Calculated properties

reaction Si(CH3)(OC(CF3)(CHC(CF3)(O)))* → hfac* + SiCH3* on Ru(0001), hfac: hexafluoroacetylacetonate by r2SCAN+rVV10//rev-vdW-DF2 (remark: the same calculation in rev-vdW-DF2 missed its lab check) → barrier height from the adsorbed reactant to the transition state 0.35 eV
the reaction SiH2F2* → SiHF2* + H* on Mo(111) by rev-vdW-DF2 (remark: this method missed its lab check; it probably has a faster way to split) → barrier height from the adsorbed reactant to the transition state 0.07 eV, transition-state level on the energy profile, with the gas-phase reactant as zero -1.38 eV